DFT results

vdW-DF2 predicts that OH adsorbed on bare Ni(111) (coverage 1.20 per nm², intact) has a shortest bond from adsorbate O to surface Ni of 2.02 Å.

r2SCAN+rVV10 predicts that CF₃COOH/NiSi(010), clean surface, Pnma setting (b shortest) (coverage 0.89 per nm², intact) (remark: the thin slab distorts; the surface is metastable, as it has a lower form; at best metastable, as a reacted form is lower in r2SCAN+rVV10) has a shortest bond from adsorbate O to surface Ni of 2.12 Å, a shortest bond from adsorbate C to surface Si of 2.00 Å, a shortest bond from adsorbate O to surface Si of 1.69 Å, a largest change in C-O bond length on adsorption of 0.187 Å, a largest change in C-C bond length on adsorption of -0.018 Å and a largest change in C-F bond length on adsorption of 0.016 Å.

r2SCAN+rVV10 predicts that atomic oxygen adsorbate on unpassivated NiO(100) (coverage 0.73 per nm²) (remark: no Hubbard U) has a shortest bond from adsorbate O to surface Ni of 1.68 Å.

r2SCAN+rVV10 predicts that atomic O adsorbed on bare NiAl(110) (coverage 1.08 per nm²) has a shortest bond from adsorbate O to surface Ni of 1.96 Å and a shortest bond from adsorbate O to surface Al of 1.80 Å.